Computed values

A C_P center in Li4PH (C2/c, monoclinic) (1 in every 4 substituted) was studied in hybrid DFT (HSE06) (remark: doubtful), where its computed widest gap in the density of states around EF equals 1.189 eV.
A Si_P center in GaP (P3m1, trigonal) (1 in every 18 substituted) was studied in rSCAN, where its computed widest gap in the density of states around EF equals 1.486 eV and its computed highest occupied to lowest unoccupied eigenvalue gap equals 0.000 eV. When undoped GaP (phase not stated) is measured, the band gap is 2.25 eV (298 K, from conductivity slope or optical absorption edge, not stated which).